First-principles data

Task: estimate the DFT-PBE result for Pt$_2$Cu$_2$TeS$_3$ [I4/mmm, #139] (remark: doubtful: it includes the strain energy of another functional's geometry).
Answer: formation energy 0.0 eV/atom

Task: estimate the DFT (r2SCAN) result for Nb$_4$TaC$_3$N$_2$ [Amm2, #38] (remark: doubtful: it includes the strain energy of another functional's geometry).
Answer: formation energy -0.7 eV/atom